{"formula": "CsCuF5", "sg": "Immm", "xc": "HSE", "remark": "without LO-TO splitting", "highest zone-center phonon frequency [cm⁻¹]": 677}
{"formula": "Cd2Hg2S3Te", "sg": "Pc", "xc": "PBEsol+D3(BJ)", "volume [Å³ per atom]": 26.8}
{"formula": "Al3GaSb3P", "sg": "R3m", "xc": "PET-OMat-S (machine-learned potential)", "shear modulus (Hill average) [GPa]": 30.93, "Young's modulus (Hill average) [GPa]": 77.83, "highest zone-centre vibration of the computed cell [cm⁻¹]": 354.7, "energy of mixing from Ga4Sb3P and Al4Sb3P in the P-43m structure [meV/atom]": 0.763, "Poisson's ratio (Hill average)": 0.258, "Vickers hardness (empirical estimate) [GPa]": 4.670}
{"formula": "Ba8NiPt3", "sg": "R-3m", "xc": "HISS", "calculated band gap [eV]": 0.00}
{"formula": "perovskite BiInO3", "sg": "Pna21", "xc": "r2SCAN0", "calculated smallest direct gap [eV]": 5.397}
{"formula": "Ir2TiAl4", "sg": "R-3m", "xc": "r²SCAN", "lowest optical phonon at the zone centre (negative if imaginary) [cm⁻¹]": 88.77}
{"formula": "OSn2Zr6", "sg": "Fm-3m", "xc": "PET-OMat-S (machine-learned potential)", "remark": "doubtful: the cell is unstable against strain in DFT", "elastic constant C11 [GPa]": 113.5, "elastic constant C12 [GPa]": 117.1, "elastic constant C44 [GPa]": 50.70}
{"formula": "TiSn3S8", "sg": "P2/m", "xc": "rVV10", "shear modulus (Hill average) [GPa]": 20.22, "Young's modulus (Hill average) [GPa]": 51.31, "Poisson's ratio (Hill average)": 0.269}
{"formula": "AgAuF6", "sg": "P312", "xc": "LDA", "lowest optical phonon at the zone centre (negative if imaginary) [cm⁻¹]": 68.73}
{"formula": "GaInTe", "sg": "P3m1", "case": "+2% uniaxial strain along [0001]", "xc": "AM05", "density of states within about 0.2 eV of the Fermi level [states/eV per atom]": 0.332, "mean Fermi velocity [10⁵ m/s]": 8.413}
{"formula": "Cd3HgS2Se2", "sg": "R3m", "xc": "r²SCAN", "formation energy [eV per atom]": -0.65}
{"formula": "Mg2ScAu", "sg": "P4mm", "xc": "SCAN+rVV10", "remark": "doubtful", "mean Fermi velocity [10⁵ m/s]": 5.971}